NaH(001) surface (Fm-3m), 12.0 Å film by GGA-PBEsol -> calculated minimum vertical band gap 4.030 eV
CaSi, (001) film, about 10 Å thick, with Sr for the outermost Ca by GGA-PBEsol -> calculated bandgap energy 0.00 eV
KMgSb(100) surface (P4/nmm), 4.8 Å film by GGA-PBE -> average distance from each atom to its closest neighbor 3.007 Å, slab thickness d between the centres of the outermost atoms 3.006 Å, shortest interatomic distance d<sub>min</sub> 2.804 Å
Au<sub>9</sub>HgSn<sub>2</sub>(100) surface (C2), 8.8 Å film by GGA-PBE -> E<sub>vac</sub> − E<sub>F</sub> 4.48 eV
KNiP<sub>3</sub>O<sub>9</sub> (R3) by PBE+U -> largest local spin magnetic moment μ<sub>spin</sub> 1.772 μ_B
MoP(10-10) surface (P6<sub>3</sub>/mmc), 5.5 Å film by GGA-PBEsol -> E<sub>vac</sub> − E<sub>F</sub> 4.78 eV
Bi3Sb3Se4Te5 (P1) by HSE -> calculated widest band gap in the vicinity of the Fermi level 0.660 eV, calculated E<sub>gap</sub> (HOMO-LUMO) 0.660 eV
HfReSi (P-62m) by GGA-PBEsol -> density of states within about 0.4 eV of the Fermi energy 0.293 states/eV per atom
ScAl<sub>2</sub>N<sub>3</sub>(10-10) surface (P-3m1), 9.1 Å film by SevenNet-l3i5 (machine-learned potential) -> γ<sub>surf</sub> 1.00 J/m²
CSi<sub>11</sub> (C2) by GGA-PBE -> harmonic average of the effective mass of holes over crystal directions 0.246 m_0
InBr<sub>3</sub> (C2/m), atomically thin sheet, 1 layer by HSE06@PBE (remark: doubtful: the k-points may have missed a band edge, or a crossing of bands) -> calculated minimum vertical band gap 4.178 eV
cuprite Cu<sub>2</sub>O, Zn substitutional on Cu, 1 in 16 by BLYP (remark: doubtful: it includes the strain energy of another functional's geometry) -> substitutional energy -0.22 eV